HfCl₄ adsorbed on amorphous Si₃N₄ with 4.3 F and 4.3 NH per nm², not dissociated, surface concentration 0.86E14 cm-2 by r²SCAN+rVV10 (remark: one small patch, and a learned potential made the glass; the surface is metastable, as it has a lower form) -> shortest interfacial Hf-N bond, adsorbate Hf to substrate N 2.38 Å, minimum H-bond length, surface N-H···Cl (H···acceptor distance) 2.40 Å, largest-magnitude change in Hf-Cl bond length on adsorption (signed) 0.053 Å
HfBr4 adsorbed on bare TiN(100), coverage 0.86 per nm², intact by rev-vdW-DF2 -> shortest interfacial Hf-N bond, adsorbate Hf to substrate N 2.04 Å
Hf(HCl)NCl on Hf/N-terminated HfN(100) by rev-vdW-DF2 (remark: the program warned about an electronic state) -> nearest-neighbour Hf_ads–N_surf distance 2.12 Å, shortest Hf(adsorbate)–Hf(surface) bond length 2.98 Å, nearest-neighbour Cl_ads–Hf_surf distance 2.65 Å, nearest-neighbour N_ads–Hf_surf distance 1.96 Å, max. Hf-Cl bond length (adsorbate) 2.79 Å, intramolecular Cl–H bond length of the adsorbed species 1.30 Å
HfCl₄ adsorbate on θ-TaN(0001) with 100% NH occupancy of the next N layer sites, not dissociated, surface concentration 1.12E14 cm-2 by r²SCAN+rVV10 (remark: an idealized termination) -> shortest interfacial Hf-N bond, adsorbate Hf to substrate N 2.28 Å, minimum H-bond length, surface N-H···Cl (H···acceptor distance) 2.30 Å, largest-magnitude change in Hf-Cl bond length on adsorption (signed) 0.167 Å